Simulation summary

Crystal  Method  Remark  Result
SrGe/SiGe(001)  r2SCAN with HSE06 band edges  -  electron barrier 0.881 eV; hole barrier 0.153 eV
film of NaCl-type TbN(100) on cubic InP(110)  r2SCAN+rVV10 with HSE06 band edges  4f levels left out  valence offset (film less substrate) 0.0284 eV; conduction offset (film less substrate) -0.624 eV
cubic HfRu(110)/cubic LaPd$_3$(100) interface  r2SCAN+rVV10  -  work of separation 3.80 J/m²; shortest distance across 2.56 Å; contact potential -0.257 eV
F-43m CuBr(110) on Fd-3m Si(110)  r2SCAN+rVV10  -  work of separation 1.35 J/m²; shortest distance across 2.20 Å; interface dipole -0.489 eV
trigonal AgScSe$_2$(0001)/anosovite-type Ta$_3$N$_5$(001) interface  r2SCAN+rVV10  -  work of separation 1.35 J/m²; shortest distance across 2.18 Å; interface dipole -0.316 eV
KNbO$_3$/CaSnO$_3$ heterojunction on a (001) SrTiO$_3$ substrate  a dielectric-dependent hybrid + spin-orbit coupling  -  hole barrier from the first layer into the second 0.681 eV; calculated first layer's gap 2.98 eV; calculated second layer's gap 5.19 eV
orthorhombic InOF(100)/tetragonal CuAlSe$_2$(110) interface  r2SCAN+rVV10  -  work of separation 1.23 J/m²; shortest distance across 1.71 Å; interface dipole 0.624 eV
niobium iron antimonide half-Heusler  DFT (r2SCAN)  -  bulk modulus 179 GPa